DFT results

amorphous SiOCN with 11% H (modelled as Si40O40N18C10H14), reaction Si-N + HBr → Si-Br + H-N of one molecule with one Si-N bond, lowest found in a search over such bonds
functional: PBE0-D3(BJ) on r2SCAN+rVV10 geometries
remark: barely checked against measurements; the glass is a bond-switching model; probably about 0.2 eV too low, to judge by coupled cluster on molecules; the attacked bond doesn't fully break
transition state energy ETS (referenced to the free gas and pristine glass): -0.02 eV

amorphous SiC:H dielectric whose H atomic fraction is 42% (represented by Si₄₀C₄₄H₆₀), reaction Si-C + CH3OH → Si-OCH3 + H-C of one molecule with one Si-C bond, lowest of all such bonds tested
functional: rev-vdW-DF2 on r2SCAN+rVV10 geometries
remark: barely checked against measurements; the glass is a bond-switching model; probably about 0.2 eV too low, to judge by coupled cluster on molecules; the attacked bond doesn't fully break
transition state energy ETS (referenced to the free gas and pristine glass): 1.07 eV

amorphous phase of GeSe, reaction Ge-Ge + H2O → Ge-OH + H-Ge of one molecule with one Ge-Ge bond, selected typical bond: 2.5 Å, target Ge coordination: 2 Se and 2 Ge, leaving Ge coordination: 2 Se and 2 Ge, angles to the bond at the leaving atom: 92°, 99°, 144°
functional: PBE0-D3(BJ) on r2SCAN+rVV10 geometries
remark: barely checked against measurements; a learned potential made the glass; probably about 0.2 eV too low, to judge by coupled cluster on molecules
transition state energy ETS (referenced to the free gas and pristine glass): 1.69 eV
barrier height from the molecule's lowest-energy configuration adjacent to the bond: 2.22 eV

amorphous Si2N2O, reaction Si-O + CH3OH → Si-OCH3 + H-O of one molecule with one Si-O bond, at one 1.64 Å bond picked as typical, with the attacked Si bonded to 1 O and 3 N, and the leaving O to 2 Si at an angle of 114° to the bond
functional: PBE0-D3(BJ) on r2SCAN+rVV10 geometries
remark: barely checked against measurements; a learned potential made the glass; probably about 0.2 eV too low, to judge by coupled cluster on molecules; the attacked bond doesn't fully break; a higher saddle may lie on the way
transition state energy ETS (referenced to the free gas and pristine glass): 3.16 eV

amorphous phase of HfAl₂O₅, reaction Hf-O + NH3 → Hf-NH2 + H-O of one molecule with one Hf-O bond, single representative site, r(Hf–O) = 2.12 Å, 6 O on the attacked Hf, 2 Al + 1 Hf on the leaving O, angles to the bond 117°/132°
functional: r2SCAN on r2SCAN+rVV10 geometries
remark: barely checked against measurements; a learned potential made the glass; other bonds change too; probably about 0.2 eV too low, to judge by coupled cluster on molecules; the search is unsure in glasses with a metal; the attacked bond doesn't fully break
transition state energy ETS (referenced to the free gas and pristine glass): 2.74 eV

amorphous phase of Ta₂O₅, reaction Ta-O + CH3OH → Ta-OCH3 + H-O of one molecule with one Ta-O bond, a single typical 2.03 Å bond between the attacked Ta (bound to 6 O) and the leaving O (bound to 3 Ta, angles to the bond 130° and 135°)
functional: r2SCAN+rVV10
remark: barely checked against measurements; a learned potential made the glass; other bonds change too; probably about 0.2 eV too low, to judge by coupled cluster on molecules; the search is unsure in glasses with a metal; the attacked bond doesn't fully break
transition state energy ETS (referenced to the free gas and pristine glass): 1.98 eV

amorphous MgSiO3, reaction Mg-O + H2 → Mg-H + H-O of one molecule with one Mg-O bond, at one 2.01 Å bond picked for a low transition state, with the attacked Mg bonded to 4 O, and the leaving O to 1 Si and 3 Mg at angles of 88°, 91° and 122° to the bond
functional: rev-vdW-DF2 on r2SCAN+rVV10 geometries
remark: barely checked against measurements; a learned potential made the glass; other bonds change too; probably about 0.2 eV too low, to judge by coupled cluster on molecules; the search is unsure in glasses with a metal; includes a lasting rearrangement of the glass; a higher saddle may lie on the way
transition state energy ETS (referenced to the free gas and pristine glass): 1.31 eV

borosilicate glass with four B to 15 Si (modelled as Si30B8O72), reaction B-O + HCl → B-Cl + H-O of one molecule with one B-O bond, mean over 3 typical bonds
functional: r2SCAN+rVV10
remark: barely checked against measurements; the glass is a bond-switching model; probably about 0.2 eV too low, to judge by coupled cluster on molecules; at some sites the attacked bond doesn't fully break
transition state energy ETS (referenced to the free gas and pristine glass): 0.86 eV
barrier height from the molecule's lowest-energy configuration adjacent to the bond: 1.06 eV

amorphous GeO2, reaction Ge-O + HBr → Ge-Br + H-O of one molecule with one Ge-O bond, at one 1.75 Å bond picked for a low transition state, with the attacked Ge bonded to 4 O, and the leaving O to 2 Ge at an angle of 127° to the bond
functional: rev-vdW-DF2 on r2SCAN+rVV10 geometries
remark: barely checked against measurements; a learned potential made the glass; probably about 0.2 eV too low, to judge by coupled cluster on molecules; the highest of 2 saddles
transition state energy ETS (referenced to the free gas and pristine glass): -0.02 eV
barrier height from the molecule's lowest-energy configuration adjacent to the bond: 0.46 eV

organosilicate glass (SiCOH) with 25% of its bridges as Si-CH₂-Si (Si₃₂C₁₆O₄₈H₃₂ model), reaction Si-C + H2S → Si-SH + H-C of one molecule with one Si-C bond, typical-bond average, N = 3
functional: rev-vdW-DF2 on r2SCAN+rVV10 geometries
remark: barely checked against measurements; the glass is a bond-switching model; probably about 0.2 eV too low, to judge by coupled cluster on molecules
transition state energy ETS (referenced to the free gas and pristine glass): 2.44 eV
barrier height from the molecule's lowest-energy configuration adjacent to the bond: 2.94 eV

amorphous TeO2, reaction Te-O + H2O → Te-OH + H-O of one molecule with one Te-O bond, at one 2.11 Å bond picked for a low transition state, with the attacked Te bonded to 4 O, and the leaving O to 2 Te at an angle of 125° to the bond
functional: PBE0-D3(BJ) on r2SCAN+rVV10 geometries
remark: barely checked against measurements; a learned potential made the glass; other bonds change too; probably about 0.2 eV too low, to judge by coupled cluster on molecules
transition state energy ETS (referenced to the free gas and pristine glass): 0.14 eV
barrier height from the molecule's lowest-energy configuration adjacent to the bond: 0.66 eV

GaN(0001), with OH on three in four of the top Ga atoms and H₂O on the rest, reaction O-H* + AlMe3 → O-AlMe2* + CH4 (first ligand exchange), surface supercell of 1.05 nm²
functional: rev-vdW-DF2//r2SCAN+rVV10
remark: r2SCAN+rVV10 missed its lab check on barriers; the polar slab has an unscreened field
transition-state energy relative to the separated reactants: -0.79 eV
reverse reaction barrier relative to the adsorbed product state: 1.98 eV

amorphous phase of InGaZnO₄, reaction Zn-O + NH3 → Zn-NH2 + H-O of one molecule with one Zn-O bond, at a representative 1.97 Å Zn–O bond, attacked Zn coordinated by 5 O, leaving O by 1 Zn and 3 In at 92°, 115° and 139° to the bond
functional: r2SCAN+rVV10
remark: barely checked against measurements; a learned potential made the glass; other bonds change too; probably about 0.2 eV too low, to judge by coupled cluster on molecules; the search is unsure in glasses with a metal; the attacked bond doesn't fully break
transition state energy ETS (referenced to the free gas and pristine glass): 1.72 eV

carbon-doped oxide (SiCOH) with one CH3 for every three Si (amorphous Si₃₀C₁₀O₅₅H₃₀ model), reaction Si-CH3 + HBr → Si-Br + CH4 of one molecule with one Si-CH3 bond, single typical site: bond length 1.83 Å, Si under attack with 3 O and 1 C neighbors, departing C with 3 H and 1 Si neighbors and angles to the bond of 109°, 111° and 112°
functional: r2SCAN+rVV10
remark: barely checked against measurements; the glass is a bond-switching model; probably about 0.2 eV too low, to judge by coupled cluster on molecules
transition state energy ETS (referenced to the free gas and pristine glass): 1.71 eV
barrier height from the molecule's lowest-energy configuration adjacent to the bond: 1.91 eV

amorphous phase of Al₃O₃N, reaction Al-O + H2 → Al-H + H-O of one molecule with one Al-O bond, at one 1.78 Å bond picked for a low product, with the attacked Al bonded to 4 O and 1 N, and the leaving O to 3 Al at angles of 131° and 134° to the bond
functional: r2SCAN+rVV10
remark: barely checked against measurements; a learned potential made the glass; other bonds change too; probably about 0.2 eV too low, to judge by coupled cluster on molecules; the search is unsure in glasses with a metal; the attacked bond doesn't fully break
transition state energy ETS (referenced to the free gas and pristine glass): 1.66 eV
barrier height from the molecule's lowest-energy configuration adjacent to the bond: 0.95 eV

Si(111) covered by 1 ML H (one per top Si atom), etch step (*Si)GeCl3 + Cl(g) → *Si• + GeCl4(g) (Cl• breaking the last Ge-Si back bond, from the Ge side), cell area 1.15 nm²
functional: HSE06-D3(BJ)//r2SCAN+rVV10
remark: this method missed its lab check on barriers; its electronic state is in doubt; semilocal DFT tends to lower or remove radicals' barriers; without the halogen atom's spin-orbit coupling
transition-state energy relative to the separated reactants: 0.21 eV

sp²-bonded a-BN, reaction B-N + HBr → B-Br + H-N of one molecule with one B-N bond, typical-bond average, N = 2
functional: r2SCAN on r2SCAN+rVV10 geometries
remark: barely checked against measurements; the glass is a bond-switching model; probably about 0.2 eV too low, to judge by coupled cluster on molecules; many such bonds gave no path; the molecule may have easier ways to react
transition state energy ETS (referenced to the free gas and pristine glass): 3.00 eV
barrier height from the molecule's lowest-energy configuration adjacent to the bond: 2.34 eV

hydrogenated a-SiCN containing 21 atom % H (Si₄₆N₃₂C₂₆H₂₈ supercell), reaction Si-C + HCl → Si-Cl + H-C of one molecule with one Si-C bond, scissile bond 1.94 Å, one site picked for a low-lying TS, Si reaction center bound to 2 N and 2 C, departing C bound to 4 Si at 85°, 91° and 134° from the scissile bond
functional: r2SCAN+rVV10
remark: barely checked against measurements; the glass is a bond-switching model; this glass's gap and easiest reactions may be those of defects; probably about 0.2 eV too low, to judge by coupled cluster on molecules; the highest of 2 saddles; a higher saddle may lie on the way
transition state energy ETS (referenced to the free gas and pristine glass): 0.75 eV
barrier height from the molecule's lowest-energy configuration adjacent to the bond: 1.34 eV

amorphous phase of GeS₂, reaction Ge-S + H2S → Ge-SH + H-S of one molecule with one Ge-S bond, one representative site, d(Ge–S) = 2.22 Å, ∠Ge–S–Ge = 106°, attacked Ge bound to 4 S, leaving S to 2 Ge
functional: rev-vdW-DF2 on r2SCAN+rVV10 geometries
remark: barely checked against measurements; a learned potential made the glass; probably about 0.2 eV too low, to judge by coupled cluster on molecules
transition state energy ETS (referenced to the free gas and pristine glass): 0.91 eV
barrier height from the molecule's lowest-energy configuration adjacent to the bond: 1.31 eV

hydroxylated α-cristobalite SiO₂(101) (single silanols, 4.9 OH/nm²), reaction O-W(NtBu)2(NMe2)* + H → O-W(NtBu)2* + HNMe2 (ligand's removal by a hydrogen atom; following O-H* + W(NtBu)2(NMe2)2 → O-W(NtBu)2(NMe2)* + HNMe2; the grafted W is bonded to one O of the surface), simulation cell of area 1.63 nm²
functional: rev-vdW-DF2//r2SCAN+rVV10
remark: not checked against measurements
transition-state energy relative to the separated reactants: -0.49 eV
reverse barrier height measured from the adsorbed product state: 1.17 eV
overall kinetic barrier (largest E_later − E_earlier over all pairs of states, counting desorption): 1.39 eV

amorphous Si₃N₄ surface terminated with 4.3 NH₂ and 4.3 NH per nm², etch step (*N)3SiF + HF(g) + HF(g) → (*N)2SiF2 + *NH + HF(g) (HF breaking the Si-N back bond, with a second HF as the proton's relay), Si center, neighbors before reaction F (1.61 Å), N (1.74 Å), N (1.74 Å) and N (1.75 Å), scission of the 1.74 Å bond, 1.16 nm² cell
functional: RPBE//r2SCAN+rVV10
remark: r2SCAN+rVV10 missed its lab check on barriers; a barrierless path may exist; a higher saddle may lie on the way; a lower path may exist; its edge-sharing tetrahedra may be unusually reactive; one patch of a glass that a learned potential made; one site of one small amorphous model; the surface is metastable, as it has a lower form
transition-state energy relative to the separated reactants: 1.16 eV
activation energy of the reverse reaction starting from the adsorbed products: 1.88 eV

borophosphosilicate glass with three B and two P to 14 Si (modelled as Si28B6P4O75), reaction P=O + H2 → P(H)-OH of one molecule with one P=O bond, at one 1.46 Å bond picked for a low transition state, with the attacked P bonded to O at 1.46, O at 1.55, O at 1.57 and O at 1.57 Å, and the double bond's O to 1 P
functional: rev-vdW-DF2 on r2SCAN+rVV10 geometries
remark: barely checked against measurements; the glass is a bond-switching model; probably about 0.2 eV too low, to judge by coupled cluster on molecules; the highest of 2 saddles; a higher saddle may lie on the way
transition state energy ETS (referenced to the free gas and pristine glass): 1.41 eV
barrier height from the molecule's lowest-energy configuration adjacent to the bond: 1.13 eV

amorphous phase of Y₂Si₂O₇, reaction Y-O + NH3 → Y-NH2 + H-O of one molecule with one Y-O bond, lowest of all such bonds tested
functional: r2SCAN+rVV10
remark: barely checked against measurements; a learned potential made the glass; probably about 0.2 eV too low, to judge by coupled cluster on molecules; the search is unsure in glasses with a metal; the attacked bond doesn't fully break
transition state energy ETS (referenced to the free gas and pristine glass): -0.09 eV